DFT results

According to r2SCAN meta-GGA, MnRhAs (space group P-62m, #189) has a shear modulus of 53 GPa and a Young's modulus of 142 GPa.

At the r2SCAN meta-GGA level, Y2Ge2O7 (space group C2/m) shows a shear modulus of 50 GPa and a Young's modulus of 133 GPa.

According to r2SCAN+rVV10, cubic CsK₂Sb has a shear modulus of 11 GPa and a Young's modulus of 27 GPa.

According to r2SCAN meta-GGA, La₂₈FePd₁₁ (space group Cm, #8) has a shear modulus of 13 GPa and a Young's modulus of 34 GPa.